Simulation summary

Within DFT-r2SCAN, SrAg2SiS4 (I222) is found to have an Ag root mean square displacement (1D RMSD) at 298 K of 0.162 Å, a Sr root mean square displacement (1D RMSD) at 298 K of 0.128 Å, a Si root mean square displacement (1D RMSD) at 298 K of 0.096 Å and a S root mean square displacement (1D RMSD) at 298 K of 0.112 Å.

AgBiCu2F8 (I422) was studied in DFT-r2SCAN, where its Ag root mean square displacement (1D RMSD) at 298 K equals 0.117 Å, its Bi root mean square displacement (1D RMSD) at 298 K equals 0.089 Å, its Cu root mean square displacement (1D RMSD) at 298 K equals 0.105 Å and its F root mean square displacement (1D RMSD) at 298 K equals 0.146 Å.

Bi2MgTiO6 (R3) was studied in DFT-r2SCAN, where its Bi root mean square displacement (1D RMSD) at 298 K equals 0.087 Å, its Mg root mean square displacement (1D RMSD) at 298 K equals 0.079 Å, its Ti root mean square displacement (1D RMSD) at 298 K equals 0.074 Å and its O root mean square displacement (1D RMSD) at 298 K equals 0.089 Å.

Within r2SCAN+rVV10, Cu2HgGeTe2Se2 (C2) is found to have a Cu root mean square displacement (1D RMSD) at 298 K of 0.136 Å, a Hg root mean square displacement (1D RMSD) at 298 K of 0.153 Å, a Ge root mean square displacement (1D RMSD) at 298 K of 0.102 Å, a Te root mean square displacement (1D RMSD) at 298 K of 0.109 Å and a Se root mean square displacement (1D RMSD) at 298 K of 0.110 Å.

Within r2SCAN+rVV10, SrAg2SiSe4 (I222) is found to have an Ag root mean square displacement (1D RMSD) at 298 K of 0.170 Å, a Sr root mean square displacement (1D RMSD) at 298 K of 0.135 Å, a Si root mean square displacement (1D RMSD) at 298 K of 0.102 Å and a Se root mean square displacement (1D RMSD) at 298 K of 0.118 Å.

Zn2MoO4(TeO3) (P21) was studied in DFT-r2SCAN, where its Zn root mean square displacement (1D RMSD) at 298 K equals 0.099 Å, its Mo root mean square displacement (1D RMSD) at 298 K equals 0.093 Å, its Te root mean square displacement (1D RMSD) at 298 K equals 0.090 Å and its O root mean square displacement (1D RMSD) at 298 K equals 0.121 Å.

Within r2SCAN+rVV10, Mg4Se3S (R3m) is found to have a Mg root mean square displacement (1D RMSD) at 298 K of 0.122 Å, a Se root mean square displacement (1D RMSD) at 298 K of 0.116 Å and a S root mean square displacement (1D RMSD) at 298 K of 0.110 Å.

Within r2SCAN+rVV10, InAlS3 (Cmc21) is found to have an In root mean square displacement (1D RMSD) at 298 K of 0.113 Å, an Al root mean square displacement (1D RMSD) at 298 K of 0.102 Å and a S root mean square displacement (1D RMSD) at 298 K of 0.098 Å.

YP3O9 (C2221) was studied in DFT-r2SCAN, where its Y root mean square displacement (1D RMSD) at 298 K equals 0.073 Å, its P root mean square displacement (1D RMSD) at 298 K equals 0.076 Å and its O root mean square displacement (1D RMSD) at 298 K equals 0.110 Å.

Within DFT-r2SCAN, Ga3SiCN3 (Pm) is found to have a Ga root mean square displacement (1D RMSD) at 298 K of 0.056 Å, a Si root mean square displacement (1D RMSD) at 298 K of 0.051 Å, a C root mean square displacement (1D RMSD) at 298 K of 0.058 Å and a N root mean square displacement (1D RMSD) at 298 K of 0.059 Å.

Within DFT-r2SCAN, SrGa3(BO3)4 (R32) is found to have a Sr root mean square displacement (1D RMSD) at 298 K of 0.084 Å, a Ga root mean square displacement (1D RMSD) at 298 K of 0.069 Å, a B root mean square displacement (1D RMSD) at 298 K of 0.071 Å and an O root mean square displacement (1D RMSD) at 298 K of 0.084 Å.

RbAu(IO3)4 (C2) was studied in DFT-r2SCAN, where its Rb root mean square displacement (1D RMSD) at 298 K equals 0.143 Å, its Au root mean square displacement (1D RMSD) at 298 K equals 0.102 Å, its I root mean square displacement (1D RMSD) at 298 K equals 0.109 Å and its O root mean square displacement (1D RMSD) at 298 K equals 0.140 Å.

Within DFT-r2SCAN, LiSr3Be3(BO3)3F4 (R3m) is found to have a Li root mean square displacement (1D RMSD) at 298 K of 0.129 Å, a Sr root mean square displacement (1D RMSD) at 298 K of 0.092 Å, a Be root mean square displacement (1D RMSD) at 298 K of 0.085 Å, a B root mean square displacement (1D RMSD) at 298 K of 0.083 Å, an O root mean square displacement (1D RMSD) at 298 K of 0.098 Å and a F root mean square displacement (1D RMSD) at 298 K of 0.104 Å.

SrNi2TeO6 (R3) was studied in r2SCAN+U, where its Sr root mean square displacement (1D RMSD) at 298 K equals 0.083 Å, its Ni root mean square displacement (1D RMSD) at 298 K equals 0.072 Å, its Te root mean square displacement (1D RMSD) at 298 K equals 0.056 Å and its O root mean square displacement (1D RMSD) at 298 K equals 0.081 Å.

Within DFT-r2SCAN, Cu2HgSiSe2S2 (Fmm2) is found to have a Cu root mean square displacement (1D RMSD) at 298 K of 0.134 Å, a Hg root mean square displacement (1D RMSD) at 298 K of 0.151 Å, a Si root mean square displacement (1D RMSD) at 298 K of 0.089 Å, a Se root mean square displacement (1D RMSD) at 298 K of 0.101 Å and a S root mean square displacement (1D RMSD) at 298 K of 0.101 Å.

Within DFT-r2SCAN, SrSbO2F (P21/m) is found to have a Sr root mean square displacement (1D RMSD) at 298 K of 0.101 Å, a Sb root mean square displacement (1D RMSD) at 298 K of 0.113 Å, an O root mean square displacement (1D RMSD) at 298 K of 0.129 Å and a F root mean square displacement (1D RMSD) at 298 K of 0.123 Å.

CuAu-ordered CuAlSe2 (P-4m2) was studied in r2SCAN+rVV10, where its Cu root mean square displacement (1D RMSD) at 298 K equals 0.154 Å, its Al root mean square displacement (1D RMSD) at 298 K equals 0.115 Å and its Se root mean square displacement (1D RMSD) at 298 K equals 0.122 Å.

Within DFT-r2SCAN, Zn4MnSe5 (R3m) is found to have a Zn root mean square displacement (1D RMSD) at 298 K of 0.116 Å, a Mn root mean square displacement (1D RMSD) at 298 K of 0.125 Å and a Se root mean square displacement (1D RMSD) at 298 K of 0.104 Å.

hexagonal K2MnF6 was studied in r2SCAN+U, where its K root mean square displacement (1D RMSD) at 298 K equals 0.139 Å, its Mn root mean square displacement (1D RMSD) at 298 K equals 0.107 Å and its F root mean square displacement (1D RMSD) at 298 K equals 0.148 Å.

Ta2O5 (C2/m) was studied in DFT-r2SCAN, where its Ta root mean square displacement (1D RMSD) at 298 K equals 0.057 Å and its O root mean square displacement (1D RMSD) at 298 K equals 0.090 Å.

AgAlTe2 (Pmn21) was studied in r2SCAN+rVV10, where its Ag root mean square displacement (1D RMSD) at 298 K equals 0.197 Å, its Al root mean square displacement (1D RMSD) at 298 K equals 0.127 Å and its Te root mean square displacement (1D RMSD) at 298 K equals 0.140 Å.

Within DFT-r2SCAN, Ba3B2N4 (P212121) is found to have a Ba root mean square displacement (1D RMSD) at 298 K of 0.103 Å, a B root mean square displacement (1D RMSD) at 298 K of 0.100 Å and a N root mean square displacement (1D RMSD) at 298 K of 0.123 Å.

Mo3Co3C (Fd-3m) was studied in DFT-r2SCAN, where its Mo root mean square displacement (1D RMSD) at 298 K equals 0.074 Å, its Co root mean square displacement (1D RMSD) at 298 K equals 0.072 Å and its C root mean square displacement (1D RMSD) at 298 K equals 0.071 Å.

Within r2SCAN+U, CaMnRuO6 (P312) is found to have a Ca root mean square displacement (1D RMSD) at 298 K of 0.091 Å, a Mn root mean square displacement (1D RMSD) at 298 K of 0.078 Å, a Ru root mean square displacement (1D RMSD) at 298 K of 0.074 Å and an O root mean square displacement (1D RMSD) at 298 K of 0.090 Å.